First-principles data

Formula  Symmetry  System  Theory  Remark  Surface energy [J/m²]  observed
stishovite (SiO2)  P42/mnm  (001) surface, 8.1 Å film  DFT-PBE  -  2.45  SiO2 (phase not stated): mean surface energy = 0.3 J/m²
Pb2SnS2Te  P3m1  (11-20) surface, 4.3 Å film  PET-MAD-S 1.6 (machine-learned potential)  -  0.17  -
B2NP (11-20) surface  No. 156  thickness t = 5.8 Å  DFT-PBEsol  -  -0.17  -
Ag2Au3 (001) surface  No. 71  thickness t = 21.5 Å  PET-OMAD-S (machine-learned potential)  -  1.19  -
ZnAgTi2 (110) surface  No. 123  thickness t = 6.0 Å  MACE-MPA-0 (machine-learned potential)  -  1.46  -
CuPt-ordered Ga2PAs (11-20) surface  -  thickness t = 6.0 Å  PET-OMAD-S (machine-learned potential)  -  0.77  -
wurtzite GaAs (10-10) surface  -  thickness t = 10.4 Å  PET-OMAD-S (machine-learned potential)  -  0.56  GaAs (F-43m): surface energy = 0.76 J/m² (single crystal, (110) face, double cantilever beam)
TaTiGe2Si2 (110) surface  No. 22  thickness t = 4.2 Å  DFT-PBEsol  -  1.51  -
GaInNAs (11-20) surface  No. 156  thickness t = 7.5 Å  DFT-PBEsol  -  0.54  -
rock-salt InN (001) surface  -  thickness t = 9.3 Å  DFT-PBEsol  -  0.92  -
YAl2Ge2  P-3m1  (11-20) surface, 8.5 Å film  PET-OMat-S (machine-learned potential)  -  0.85  -
TiWO5  Pmn21  (100) surface, 3.8 Å film  revPBE  doubtful: it includes the strain energy of another functional's geometry  0.35  -